Computed values

According to r2SCAN with HSE06 band edges, ScRh on AlSb(001) (remark: this method failed its lab check) has an n-type Schottky barrier height of 0.92 eV and a p-type Schottky barrier height of 0.65 eV.
According to r2SCAN+rVV10 with HSE06 band edges, ZnSiAs₂(100) contacted by Pd₃Te₂(010) (remark: this method failed a lab check: a barrier's change between two metals on one substrate) has an n-type Schottky barrier height of 1.06 eV and a p-type Schottky barrier height of 0.63 eV.
At the r2SCAN with HSE06 band edges level, Gd in contact with GaAs(100) (remark: this method failed a lab check: a barrier's change between two contacts on one III–V crystal; this method failed a lab check: a barrier's change between two nitrides or other such compounds on Si or Ge; 4f levels left out) shows an n-type Schottky barrier height of 0.18 eV and a p-type Schottky barrier height of 1.04 eV. Experimentally, Gd on GaAs has a Schottky barrier for electrons of 0.75 eV (film, 1e+16 carriers per cm³, MOCVD-grown GaAs, metal deposited in UHV, I-V).
At the r2SCAN+rVV10 with HSE06 band edges level, I4/mmm Pa(110) on Fd-3m MgAl2O4(111) (remark: this method failed a lab check: a barrier's change between two metals on one substrate) shows an n-type Schottky barrier height of 2.10 eV and a p-type Schottky barrier height of 5.17 eV.
At the r2SCAN with HSE06 band edges level, LaCu₂ in contact with c-BN(110) (remark: this method failed its lab check) shows an n-type Schottky barrier height of 2.30 eV and a p-type Schottky barrier height of 3.48 eV.
According to r2SCAN+rVV10 with HSE06 band edges, SrZn₂P₂(0001) contacted by DyH₂(111) (remark: this method failed a lab check: a barrier's change between two metals on one substrate; 4f levels left out) has an n-type Schottky barrier height of 0.23 eV and a p-type Schottky barrier height of 1.22 eV.
At the r2SCAN with HSE06 band edges level, NbN on AlAs(110) (remark: this method failed a lab check: a barrier's change between two contacts on one III–V crystal; this method failed a lab check: a barrier's change between two nitrides or other such compounds on Si or Ge) shows an n-type Schottky barrier height of 0.70 eV and a p-type Schottky barrier height of 1.29 eV.
At the r2SCAN+rVV10 with HSE06 band edges level, the 1L-MoTe₂/PtTe interface (remark: this method failed a lab check: a barrier's change between two contacts, against spectra) shows an n-type Schottky barrier height of 0.947 eV and a p-type Schottky barrier height of 0.429 eV.
According to r2SCAN with HSE06 band edges, Sc5Si3 on AlGaN2(0001) (remark: this method failed its lab check) has an n-type Schottky barrier height of 0.16 eV and a p-type Schottky barrier height of 4.02 eV.
According to r2SCAN with HSE06 band edges, ScIn3 on Si(110) (remark: this method failed its lab check) has an n-type Schottky barrier height of 0.34 eV and a p-type Schottky barrier height of 0.78 eV.
According to r2SCAN+rVV10 with HSE06 band edges, CdO(100) contacted by LaS(100) (remark: this method failed a lab check: a barrier's change between two metals on one substrate) has an n-type Schottky barrier height of -1.17 eV and a p-type Schottky barrier height of 2.05 eV.
At the r2SCAN+rVV10 with HSE06 band edges level, KBrO₃(112̄0) contacted by VB(111) (remark: this method failed a lab check: a barrier's change between two metals on one substrate) shows an n-type Schottky barrier height of 1.70 eV and a p-type Schottky barrier height of 3.08 eV.